First-principles data

formula  space group  case  functional  remark  result
MoW₂N₃  Amm2  -  DFT (r2SCAN)  -  density of electronic states g(E) within roughly 0.4 eV on either side of the Fermi level 0.524 states/eV per atom
beta-Sn-type InSb (100) surface  -  11.9 Å film  DFT (PBE)  -  surface energy σ 0.3 J m⁻²
trigonal BaSi₂  P3̄m1  neutral Siᵢ, 54-atom cell  DFT (r2SCAN)  -  density of electronic states g(E) within roughly 0.4 eV on either side of the Fermi level 0.321 states/eV per atom
ordered ZnSe₀.₅Te₀.₅  P4̄m2  neutral V_Te, 32-atom cell, from the pure elements  DFT (PBE)  doubtful: it includes the strain energy of another functional's geometry  defect formation enthalpy ΔHf 2.3 eV